compound, symmetry, system, theory, remark, energy of substitution [eV]
MoRu₂Ni₂, No. 107, "Pb_Mo center, 1 of 5 replaced", r2SCAN-L, doubtful: it includes the strain energy of another functional's geometry, 1.8